Calculated properties

We ran r2SCAN+rVV10 on an N atom (bonded to O of the surface) of reacted NF3 (split into NO (with O from the slab, with no bond to the surface) and 3 × F (on Zn)) on wurtzite ZnO(10$\bar{1}$0) bearing 11.9 F per nm² after fluorination (θ = 0.75 nm⁻²) (remark: the surface is metastable, as it has a lower form; other products may be lower) and found that its N(adsorbate)-O(surface) bond distance is 1.09 angstrom and its height z (z = 0 at the top heavy atom of the adsorbate-free surface) is 0.7 angstrom.
When a nitrogen atom occupying an oxygen lattice site adjacent to a lanthanum atom occupying a hafnium lattice site (NO–LaHf) in polar orthorhombic hafnia (Pca2$_{1}$) (defect charge 0, O site with CN = 4, C1 point symmetry) is calculated with HSE06 at r2SCAN's lattice (remark: the structure may be metastable in r2SCAN), the N–O bond length at the defect is 1.504 angstrom.